DFT results

Cu2CoTeO6 in I212121 by r2SCAN+U => volume 11 Å^3/atom
Ba2SiTe4 in P21/m by r2SCAN+rVV10 => bulk modulus 26 GPa
Ruddlesden-Popper Ca4Ti3O10 by r2SCAN+U => formation energy from the elements -3.4 eV atom⁻¹ [expt.: formation enthalpy = -5664.7 kJ/mol (298 K)]
VNiAs in Pnma by GGA-PBEsol => shear elastic modulus 73 GPa, tensile modulus 194 GPa